Q: What does r2SCAN+rVV10 give for RbLiSn2 (space group R-3m)?
A: The calculated band gap is 0.00 eV.

Task: estimate the r2SCANh result for Os3As2S4 (space group P21/c).
Answer: magnetic moment 0.00 μB per atom

Task: estimate the PBEsol result for HfCd (space group Cmcm).
Answer: density 11.58 g/cm³, energy above competing phases 108 meV/atom and states at Fermi level 1.12 per eV per atom

Task: estimate the r2SCAN result for CoGa3(BO3)4 (space group R-3).
Answer: shear modulus 126 GPa and Young's modulus 317 GPa

Q: What does r2SCAN give for the (101) Sr5NiPd2Zn2 surface (space group Pnma) (spin-unpolarized)?
A: The work function is 2.31 eV.

Task: estimate the HSE06 result for GeS2 (space group I41/a).
Answer: magnetic moment 0.00 μB per atom

Task: estimate the r2SCAN result for MnRuAl2 (space group Fm-3m).
Answer: shear modulus 51 GPa and Young's modulus 137 GPa

Task: estimate the HSE06 result for stannous sulfate (SnSO4) (space group Cmcm).
Answer: calculated band gap 3.91 eV

Task: estimate the r2SCAN result for BaCaTh10P12 (space group P63/mmc).
Answer: volume 26.0 Å³ per atom

Task: estimate the HSE06 result for TlAcS2 (space group R-3m).
Answer: calculated least direct gap 2.85 eV and calculated band gap with spin-orbit coupling 2.71 eV

Task: estimate the r2SCAN result for Hf2HgPbN (space group P3m1).
Answer: volume 19.3 Å³ per atom

Q: What does r2SCAN+rVV10 give for Hf4Ge7MoF32 (space group Pm)?
A: The formation energy is -2.97 eV per atom.

Task: estimate the HSE06+D3 result for a neutral S vacancy in TlBi2In3S9 (space group P21/m).
Answer: change of the net moment by a vacancy 0.00 μB

Q: What does r2SCAN give for Ti4Hg2AlN2 (space group R3m)?
A: The bulk modulus is 143 GPa.

Q: What does r2SCAN give for ScPt6Zn (space group P4/mmm)?
A: The shear modulus is 90 GPa and the Young's modulus is 238 GPa.

Task: estimate the r2SCAN result for the (001) face of magnesium molybdate (MgMoO4) (space group P-1).
Answer: ionization energy 7.92 eV

Task: estimate the a learned potential, on slabs that it relaxed and DFT didn't result for TaRh5Bi2 (space group I4/mmm).
Answer: mean surface energy of the equilibrium shape, from slabs that a learned potential relaxed and DFT didn't 0.89 J/m², share of the equilibrium shape on its main form of face, from slabs that a learned potential relaxed and DFT didn't 65 %, flatness of the equilibrium shape, from slabs that a learned potential relaxed and DFT didn't 4.13, elongation of the equilibrium shape, from slabs that a learned potential relaxed and DFT didn't 1 and sphericity of the equilibrium shape, from slabs that a learned potential relaxed and DFT didn't 0.69

Task: estimate the r2SCAN result for Ti2GaSnC (space group R3m).
Answer: shear modulus 82 GPa and Young's modulus 201 GPa

Q: What does PBEsol give for the (031) PaVO5 surface (space group Pbcm)?
A: The surface energy is 0.62 J/m².

Task: estimate the r2SCAN result for Sr5Co16Si8 (space group Cmmm).
Answer: largest atomic moment 1.90 μB, magnetisation 0.39 T, size of the spin polarisation at Fermi level 30 % and lead of parallel spins over the best other order 5 meV per magnetic atom

Task: estimate the a search for hops corrected in HSE06 (with a learned potential, which alone relaxed some or all structures) result for Zn2Ni11O13 (space group Immm).
Answer: migration barrier for interstitial Cu along the easiest path, by HSE06 0.49 eV

Q: What does r2SCAN give for the (01-12) Hf6N surface (space group R-3)?
A: The work function is 3.76 eV.

Q: What does r2SCAN give for LaIrSe3 (space group Pnma)?
A: The density is 8.42 g/cm³, the energy above competing phases is 26 meV/atom and the cohesive energy is 5.06 eV/atom.

Q: What does r2SCAN give for TiPt2Cd (space group I4/mmm)?
A: The density is 14.30 g/cm³, the energy above competing phases is 63 meV/atom, the cohesive energy is 5.00 eV/atom and the states at Fermi level is 0.19 per eV per atom.

Q: What does r2SCAN give for chalcopyrite zinc germanium arsenide (space group I-42d)?
A: The density is 5.30 g/cm³, the energy above competing phases is -61 meV/atom and the cohesive energy is 3.00 eV/atom.
When ZnGeAs2 (I-42d) is measured, the density is 5.327 g/cm³ (chalcopyrite, X-ray).

Q: What does HSE06 give for CdZnO2 (space group R-3m)?
A: The formation energy is -1.18 eV per atom.

Q: What does r2SCAN give for InTi4N3 (space group P63/mmc)?
A: The volume is 11.8 Å³ per atom.

Q: What does r2SCAN give for Li3CuMgBeAl4Se2S8 (space group P1)?
A: The electronic permittivity by r2SCAN is 4.57.

Task: estimate the r2SCAN result for the (103) Li3VSe4 surface (space group I-42m) (remark: may be polar).
Answer: surface energy 0.24 J/m²

Task: estimate the r2SCAN result for Mg17Ti7O32 (space group C2).
Answer: formation energy -3.03 eV per atom

Q: What does r2SCAN give for LiSr2IrO6 (space group P1)?
A: The density is 5.51 g/cm³, the energy above competing phases is 161 meV/atom and the cohesive energy is 4.79 eV/atom.

Q: What does HSE06 give for Ge2TeI2 (space group R-3m)?
A: The calculated band gap is 1.67 eV.